Calculated properties

Within r2SCAN with HSE06 band edges, an Al-on-Si antisite in Ca₄Al₂Si₂O₁₁ [C2] (defect formation energy minimized over growth conditions) (remark: further charges may be stable) is found to have a formation energy with Fermi level in mid gap of -0.87 eV. Within r2SCAN with HSE06 band edges, substitutional Mg on the Ga site in strontium gallium tantalate [I4/m] (defect formation energy minimized over growth conditions) is found to have a formation energy with Fermi level in mid gap of -0.75 eV. Within r2SCAN with HSE06 band edges, Nb on Zr's site in Hf7ZrO16 [P-1] (in the growth that favours it most) is found to have a formation energy with Fermi level in mid gap of -0.59 eV. Within r2SCAN with HSE06 band edges, interstitial H in Ba3Zr2O7 [I4/mmm] (in the growth that favours it most) is found to have a formation energy with Fermi level in mid gap of 0.49 eV. Within r2SCAN+rVV10 with HSE06 band edges, Mn on Zn's site in Cd3ZnSe4 [P-43m] (in the growth that favours it most) is found to have a formation energy with Fermi level in mid gap of 0.04 eV. Substitutional Si on the vanadium site in Ag₂VO₂(AsO₄) [P1̄] (defect formation energy minimized over growth conditions) was studied in r2SCAN with HSE06 band edges, where its formation energy with Fermi level in mid gap equals 2.52 eV. Within r2SCAN with HSE06 band edges, a Hf-on-Ti antisite in ordered Hf₀.₇₅Ti₀.₂₅O₂ [P1̄] (defect formation energy minimized over growth conditions) (remark: further charges may be stable; Its formation energy is below zero at every Fermi level, so either the crystal takes up this defect in bulk, or a competing phase that would limit it isn't listed) is found to have a formation energy with Fermi level in mid gap of -0.23 eV. Substitutional Mg on the In site in Li₄InAsO₆ [C2] (defect formation energy minimized over growth conditions) was studied in r2SCAN with HSE06 band edges (remark: further charges may be stable), where its formation energy with Fermi level in mid gap equals -0.38 eV. Within r2SCAN with HSE06 band edges, substitutional Mo on the vanadium site in tetragonal scheelite bismuth vanadium tetraoxide (defect formation energy minimized over growth conditions) (remark: further charges may be stable) is found to have a formation energy with Fermi level in mid gap of -0.75 eV. An O vacancy defect in ordered Cd₀.₅Zn₀.₅O [Pna2₁] (4a site, fractional coordinates 0.06, 0.61, 0.36, growth limit where the defect forms most readily) was studied in r2SCAN with HSE06 band edges (remark: further charges may be stable), where its formation energy with Fermi level in mid gap equals -0.38 eV. Substitutional N on the S site in 2H-moly disulfide [P6₃/mmc] (defect formation energy minimized over growth conditions) was studied in r2SCAN+rVV10 with HSE06 band edges, where its formation energy with Fermi level in mid gap equals 1.19 eV. Ho on Th's site in Rb4ThMo4O16 [C2/c] (in the growth that favours it most) was studied in r2SCAN with HSE06 band edges, where its formation energy with Fermi level in mid gap equals 0.57 eV. Mg on Ga's site in Ag2InGaO4 [P-3m1] (in equilibrium with the phases into which the crystal would decompose) was studied in r2SCAN with HSE06 band edges, where its formation energy with Fermi level in mid gap equals 0.30 eV. Within r2SCAN with HSE06 band edges, substitutional O on the N site in In₂AlN₃ [Cmc2₁] (8b lattice site, (x, y, z) = (0.15, 0.18, 0.6), host decomposition phases as chemical reservoirs) (remark: further charges may be stable) is found to have a formation energy with Fermi level in mid gap of -0.37 eV. Within r2SCAN with HSE06 band edges, In on Cd's site in Cd4OS3 [Pmn21] (site 2a at 0 0.82 0.45, in the growth that favours it most) is found to have a formation energy with Fermi level in mid gap of -0.06 eV. An As interstitial in Sr₃Al₂As₄ [C2/c] (defect formation energy minimized over growth conditions) was studied in r2SCAN+rVV10 with HSE06 band edges, where its formation energy with Fermi level in mid gap equals 1.02 eV.